First-principles data

When MgCdSeS (R3m) is calculated with r2SCAN and r2SCAN+rVV10 (remark: signs depend on the cell's orientation), the electrons' part of the Pockels coefficient (r33) is 2.05 pm/V, the electrons' part of the Pockels coefficient (r22) is -1.22 pm/V, the electrons' part of the Pockels coefficient (r13) is -0.40 pm/V and the electrons' part of the Pockels coefficient (r51) is -0.41 pm/V.

We ran r2SCAN meta-GGA on Sm3CuSiS7 (P63) (remark: signs depend on the cell's orientation) and found that its electrons' part of the Pockels coefficient (r33) is -0.30 pm/V, its electrons' part of the Pockels coefficient (r13) is -0.04 pm/V, its electrons' part of the Pockels coefficient (r51) is -0.04 pm/V and its electrons' part of the Pockels coefficient (r41) is 0.00 pm/V.

When CdBeO2 (Pna21) is calculated with r2SCAN meta-GGA (remark: signs depend on the cell's orientation), the electrons' part of the Pockels coefficient (r33) is 1.11 pm/V, the electrons' part of the Pockels coefficient (r13) is -1.21 pm/V, the electrons' part of the Pockels coefficient (r51) is -1.14 pm/V, the electrons' part of the Pockels coefficient (r23) is -0.03 pm/V and the electrons' part of the Pockels coefficient (r42) is -0.03 pm/V.

When melilite-type Sr2MgGe2O7 is calculated with r2SCAN meta-GGA (remark: signs depend on the cell's orientation), the electrons' part of the Pockels coefficient (r41) is -0.07 pm/V and the electrons' part of the Pockels coefficient (r63) is -0.07 pm/V.

We ran r2SCAN meta-GGA on α-Al4SiC4 (remark: signs depend on the cell's orientation) and found that its electrons' part of the Pockels coefficient (r33) is 0.66 pm/V, its electrons' part of the Pockels coefficient (r13) is 0.03 pm/V and its electrons' part of the Pockels coefficient (r51) is 0.03 pm/V.

When Ca3MoN4 (Pmn21) is calculated with r2SCAN meta-GGA (remark: signs depend on the cell's orientation), the electrons' part of the Pockels coefficient (r33) is 0.74 pm/V, the electrons' part of the Pockels coefficient (r13) is -0.54 pm/V, the electrons' part of the Pockels coefficient (r23) is -0.33 pm/V, the electrons' part of the Pockels coefficient (r51) is -0.54 pm/V and the electrons' part of the Pockels coefficient (r42) is -0.32 pm/V.

We ran r2SCAN meta-GGA on K2TiF6 (potassium hexafluorotitanate) (P63mc) (remark: signs depend on the cell's orientation) and found that its electrons' part of the Pockels coefficient (r13) is -0.06 pm/V, its electrons' part of the Pockels coefficient (r51) is -0.07 pm/V and its electrons' part of the Pockels coefficient (r33) is 0.00 pm/V.

When CdGaON (Pca21) is calculated with r2SCAN meta-GGA (remark: signs depend on the cell's orientation), the electrons' part of the Pockels coefficient (r33) is 3.82 pm/V, the electrons' part of the Pockels coefficient (r13) is 0.29 pm/V, the electrons' part of the Pockels coefficient (r42) is 1.12 pm/V, the electrons' part of the Pockels coefficient (r51) is 0.29 pm/V and the electrons' part of the Pockels coefficient (r23) is 1.13 pm/V.

When verneite (Na2Ca3Al2F14) is calculated with r2SCAN meta-GGA (remark: signs depend on the cell's orientation), the electrons' part of the Pockels coefficient (r41) is -0.04 pm/V.

We ran r2SCAN meta-GGA on Tl3AsO4 (thallium(I) arsenate) (P63) (remark: signs depend on the cell's orientation) and found that its electrons' part of the Pockels coefficient (r33) is 2.08 pm/V, its electrons' part of the Pockels coefficient (r51) is -0.45 pm/V, its electrons' part of the Pockels coefficient (r41) is 0.00 pm/V and its electrons' part of the Pockels coefficient (r13) is -0.47 pm/V.

When Ca4TbO(BO3)3 (terbium calcium oxyborate) (Cm) is calculated with r2SCAN meta-GGA (remark: signs depend on the cell's orientation), the electrons' part of the Pockels coefficient (r62) is -0.76 pm/V, the electrons' part of the Pockels coefficient (r42) is -0.50 pm/V, the electrons' part of the Pockels coefficient (r33) is 0.30 pm/V, the electrons' part of the Pockels coefficient (r21) is -0.77 pm/V, the electrons' part of the Pockels coefficient (r31) is 0.42 pm/V and the electrons' part of the Pockels coefficient (r11) is 0.25 pm/V.

When ordered Cd0.75Zn0.25Te (I-42m) is calculated with r2SCAN and r2SCAN+rVV10 (remark: signs depend on the cell's orientation), the electrons' part of the Pockels coefficient (r41) is 4.51 pm/V and the electrons' part of the Pockels coefficient (r63) is 4.48 pm/V.